Computed values

At the DFT (r2SCAN) level, TaTi<sub>4</sub>N<sub>4</sub> (space group I4/m, no. 87) shows a density of 7.44 g/cm³, an energy above competing phases of 40 meV/atom, a cohesive energy of 6.79 eV/atom and a states at Fermi level of 0.40 per eV per atom.
At the DFT (r2SCAN) level, Cd<sub>2</sub>GeS<sub>4</sub> (space group I-42m, no. 121) shows a density of 3.98 g/cm³, an energy above competing phases of -3 meV/atom and a cohesive energy of 3.19 eV/atom.